First-principles data

formula & case & theory & remark & log10 of the uptake rate on Cu(111) over that on fluorinated Si$_{3}$N$_{4}$ at 150 °C \\
\hline
bare Cu(111) vs. amorphous Si$_{3}$N$_{4}$ with 4.3 F and 4.3 NH per nm² & initial uptake of tetrakis(tert-butoxo)hafnium with no inhibitor, P$_{prec}$ = 10 Pa & transition-state theory on optB88-vdW//r2SCAN+rVV10 (no better than guessing on published processes) & r2SCAN+rVV10 missed its lab check on sticking probabilities; first steps on ideal surfaces, not a film's selectivity; one patch of a glass that a learned potential made; the slab has a lower form; this approach missed its lab check on selectivity & -0.4 \\